| Compound | Symmetry | Case | Functional | Remark | Result |
|---|---|---|---|---|---|
| CoIn3Pd4 | P2/m, monoclinic | +1.6% (001) biaxial strain | DFT (PBEsol) | - | theoretical band gap 0.0 eV |
| Cu7Ni3 | Cm, monoclinic | - | EAM (force field) | - | bulk modulus 135 GPa |
| AuIn2 | Pnma, orthorhombic | +1% (010) biaxial strain | DFT (PBEsol) | doubtful | density of states within about 0.4 eV of the Fermi level 0.385 states/eV per atom |
| Ba2TcSe4 | I4/mmm | -1.2% biaxial strain in the (100) plane | DFT (PBEsol) | - | density of states within about 0.2 eV of the Fermi level 0.658 states/eV per atom; energy relative to the unstrained cell 2.480 meV/atom; mean in-plane stress, positive in tension -1.145 GPa |